## the reaction Al(hfac)Cl* → AlCl* + hfac* on Al/Cu-terminated θ-CuAl2(101), hfac: hexafluoroacetylacetonate
rev-vdW-DF2 results
remark: the saddle has no imaginary mode on a rigid slab
aluminum-oxygen distance in the activated complex (bond being broken): 3.10 angstrom
net charge on the adsorbate at the saddle point (Bader partitioning): -1.98 e
ZPE correction to the forward barrier: -0.05 eV

## reaction Al(acac)I* → AlI* + acac* on Al/Cu-terminated η2-CuAl(001) (axes b < c < a), acac: acetylacetonate
rev-vdW-DF2 results
aluminum-oxygen distance in the activated complex (bond being broken): 3.35 angstrom
transition-state imaginary-mode wavenumber with immobile slab atoms, sign dropped: 9 cm^-1
ZPE correction to the forward barrier: -0.02 eV